Calculated properties

Cd1 Rb2 Sn1 Te4 (I-42m), neutral cadmium vacancy (VCd), 32-atom cell, from the pure elements
functional: r2SCAN meta-GGA
E_f: 3.14 eV

ordered Ba0.75Ca0.25Te (P2/c), neutral barium self-interstitial (Ba_i), 32-atom cell, from the pure elements
functional: SevenNet-l3i5 (machine-learned potential)
E_f: -0.01 eV

As3 In7 Sb4 (Cm), neutral indium-on-arsenic antisite defect (InAs) (site 2 of 3), 42-atom cell, from the pure elements
functional: MACE-MPA-0 (machine-learned potential)
E_f: 1.08 eV

As3 Mg4 (I-43d), neutral magnesium self-interstitial (Mg_i), 56-atom cell, Mg-rich
functional: HSE06 hybrid DFT
remark: doubtful: it includes the strain energy of another functional's geometry
E_f: -0.70 eV

Co2 Hf1 Ni1 Si5 (P3m1), neutral silicon vacancy (VSi) (site 4 of 5), 36-atom cell, from the pure elements
functional: PET-MAD-S 1.6 (machine-learned potential)
E_f: 2.86 eV

Ca3 N1 (P63/mcm), neutral nitrogen vacancy (VN), 24-atom cell, Ca-rich
functional: HSE06 hybrid DFT
remark: doubtful: it includes the strain energy of another functional's geometry
E_f: 0.17 eV

B3 Li1 N6 Sr4 (Im-3m), neutral nitrogen vacancy (VN), 28-atom cell, from the pure elements
functional: HSE06 hybrid DFT
remark: doubtful: it includes the strain energy of another functional's geometry
E_f: 4.03 eV

Zr2Pt3Si4 (P21/c), neutral Si-on-Pt antisite (7-fold site), 36-atom cell, from the pure elements
functional: HSE06 hybrid DFT
remark: doubtful: it includes the strain energy of another functional's geometry
E_f: 2.46 eV